Calculated properties

Within DFT-r2SCAN, SrIr$_2$In$_3$ in Cmcm is found to have a L* value of 72, a CIE a* of 6, a CIELAB b* of 5 and a C* value in CIELAB color space of 7.